regular Ga atom (as a self-trapping site) near the interface of amorphous SiO2 on amorphous InGaZnO4, 5.4 Å into the amorphous InGaZnO4 from interface 1, at a site bonded to 4 O, Fermi level at the VBM of amorphous InGaZnO4 by HSE06 (remark: one site in one model; not checked against measurements) → formation energy from the neutral site as built (charge 0) 0.00 eV